Calculated properties

When e + SeOCl<sub>2</sub> → O + SeCl<sub>2</sub>+ + 2e (dissociative ionization, gas phase) is calculated with r2SCAN-D4//ωB97X-D3(BJ) (remark: not checked against measurements), the 0 K thermochemical limit for the reaction is 13.02 eV.

When randomly located nitrogen interstitial defects (N_i) in CoSi (P2<sub>1</sub>3) (concentration of 3.1 per 100 host sites) is calculated with r2SCAN on PBEsol geometries, the DOS at E<sub>F</sub> is 0.22 states/(eV atom).